Simulation summary

| Crystal | Functional | Remark | Result |
|---|---|---|---|
| the Σ61 (650)[001] symmetric tilt grain boundary in fcc Rh | DFT (PBEsol) | the same calculation in r2SCAN missed its lab check; a lower structure may exist; may depend on the cell's size | grain boundary energy 1.184 J/m^2 |
| Σ53 (6-41)[11-2] symmetric tilt grain boundary in fcc Al | DFT (PBEsol) | the same calculation in r2SCAN missed its lab check | grain boundary energy 0.506 J/m^2 |
| fcc Ir grain boundary (Σ21, symmetric tilt, plane (541), rotation axis [-111]) | RPBE | the same calculation in r2SCAN missed its lab check | grain boundary energy 1.722 J/m^2 |
| Σ57 [1-10](774) symmetric tilt GB in body-centered cubic tantalum | DFT (PBEsol) | the same calculation in r2SCAN missed its lab check | grain boundary energy 1.510 J/m^2 |
| asymmetric 56° GB with boundary planes (-1 1 -10) and (1 0 1) in WSi2 with the C11b structure | DFT (PBEsol) | not checked against measurements; a lower structure may exist | grain boundary energy 2.42 J/m^2 |
| (10-13)[1-210] symmetric tilt grain boundary of hcp Os | DFT (r2SCAN) | this method missed its lab check | grain boundary energy 0.932 J/m^2; area-normalized excess volume 0.12 angstrom |
| the Σ15 (5-12)[11-2] symmetric tilt grain boundary in bcc W | DFT (PBEsol) | the same calculation in r2SCAN missed its lab check | grain boundary energy 2.693 J/m^2 |
| [110]-axis ATGB with a 34.3° tilt angle and (-6 6 5)/(1 -1 -3) boundary planes in CsCl-structure RuAl | DFT (r2SCAN) | not checked against measurements | grain boundary energy 1.76 J/m^2 |
| the Σ3 (771)/(113)[1-10] asymmetric tilt grain boundary in fcc Cu | DFT (PBEsol) | the same calculation in r2SCAN missed its lab check | grain boundary energy 0.433 J/m^2 |
| asymmetric 60° grain boundary (3 1 -12)/(0 0 1) in D023 Al3Zr | RPBE | not checked against measurements | grain boundary energy 1 J/m^2 |
| the Σ59 (553)[1-10] symmetric tilt grain boundary in CsCl-type RhAl | DFT (PBEsol) | not checked against measurements | grain boundary energy 1.574 J/m^2 |
| Σ29 (423)[11-2] symmetric tilt grain boundary in rock-salt TiN | RPBE | not checked against measurements | grain boundary energy 2.130 J/m^2 |